compound & symmetry & theory & result \\
\hline
Zr$_4$AuC$_3$ & P6$_3$/mmc, hexagonal & r2SCAN meta-GGA & (ρλ)_max (worst transport axis) 28.0 ×10⁻¹⁶ Ω m²; transport spin polarization P$_t$ 0.0 % \\
PrScSi & I4/mmm & r2SCAN meta-GGA & (ρλ)_max (worst transport axis) 65.7 ×10⁻¹⁶ Ω m²; transport spin polarization P$_t$ 57 % \\
NbRu$_2$Pt & P4/mmm, tetragonal & r2SCAN meta-GGA & (ρλ)_max (worst transport axis) 9.48 ×10⁻¹⁶ Ω m² \\
Sc$_3$NiAg & Fmmm, orthorhombic & r2SCAN meta-GGA & (ρλ)_max (worst transport axis) 26.2 ×10⁻¹⁶ Ω m² \\
Y$_3$Pd$_7$Ge$_2$ & I4/mmm, tetragonal & r2SCAN meta-GGA & (ρλ)_max (worst transport axis) 30.1 ×10⁻¹⁶ Ω m² \\
Ca$_2$MgNi$_9$ & R$\bar{3}$m, rhombohedral & r2SCAN meta-GGA & (ρλ)_max (worst transport axis) 21.8 ×10⁻¹⁶ Ω m²; transport spin polarization P$_t$ 17 % \\
Ca$_2$Ir$_4$ZnSi$_3$ & P$\bar{4}$m2, tetragonal & r2SCAN meta-GGA & (ρλ)_max (worst transport axis) 28.9 ×10⁻¹⁶ Ω m² \\
Na$_2$Tl & C222$_1$, orthorhombic & r2SCAN meta-GGA & (ρλ)_max (worst transport axis) 195 ×10⁻¹⁶ Ω m² \\
MnSb$_4$ & C2/m, monoclinic & r2SCAN+rVV10 & (ρλ)_max (worst transport axis) 37.7 ×10⁻¹⁶ Ω m² \\
MgPd$_6$Al & P4/mmm, tetragonal & r2SCAN meta-GGA & (ρλ)_max (worst transport axis) 9.75 ×10⁻¹⁶ Ω m² \\
InGa$_5$Al & P4/mmm, tetragonal & r2SCAN meta-GGA & (ρλ)_max (worst transport axis) 10.7 ×10⁻¹⁶ Ω m² \\
LaMg$_{10}$Pd$_2$ & Fmmm, orthorhombic & r2SCAN meta-GGA & (ρλ)_max (worst transport axis) 20.6 ×10⁻¹⁶ Ω m² \\
CoNi$_4$Pd$_3$ & I4/mmm, tetragonal & r2SCAN meta-GGA & (ρλ)_max (worst transport axis) 9.43 ×10⁻¹⁶ Ω m²; transport spin polarization P$_t$ 24 % \\
La$_2$Pt$_4$AuSi$_3$ & P$\bar{4}$m2, tetragonal & r2SCAN meta-GGA & (ρλ)_max (worst transport axis) 43.1 ×10⁻¹⁶ Ω m² \\
CaScIr & P4/nmm, tetragonal & r2SCAN meta-GGA & (ρλ)_max (worst transport axis) 35.7 ×10⁻¹⁶ Ω m² \\
Sr$_3$MgPt$_8$ & R3m, rhombohedral & r2SCAN meta-GGA & (ρλ)_max (worst transport axis) 15.8 ×10⁻¹⁶ Ω m² \\
WFeP & P21/m & r2SCAN meta-GGA & (ρλ)_max (worst transport axis) 34.5 ×10⁻¹⁶ Ω m²; transport spin polarization P$_t$ 1 % \\
La$_6$P$_5$ & C2/m, monoclinic & r2SCAN+rVV10 & (ρλ)_max (worst transport axis) 37.3 ×10⁻¹⁶ Ω m²; transport spin polarization P$_t$ 3 % \\
La$_3$Ga$_4$Al$_4$ & Immm, orthorhombic & r2SCAN meta-GGA & (ρλ)_max (worst transport axis) 37.3 ×10⁻¹⁶ Ω m² \\
NiRhSe$_4$ & P2/m, monoclinic & r2SCAN+rVV10 & (ρλ)_max (worst transport axis) 33.6 ×10⁻¹⁶ Ω m² \\
VAuAl & P4/nmm & r2SCAN meta-GGA & (ρλ)_max (worst transport axis) 85.5 ×10⁻¹⁶ Ω m² \\
YNi$_4$Zn$_2$ & I4/mmm, tetragonal & r2SCAN meta-GGA & (ρλ)_max (worst transport axis) 17.0 ×10⁻¹⁶ Ω m² \\
HfNb$_{11}$ & Cmmm, orthorhombic & r2SCAN meta-GGA & (ρλ)_max (worst transport axis) 7.76 ×10⁻¹⁶ Ω m² \\
Y$_8$BTe$_3$Se$_3$ & R$\bar{3}$m, rhombohedral & r2SCAN+rVV10 & (ρλ)_max (worst transport axis) 50.8 ×10⁻¹⁶ Ω m² \\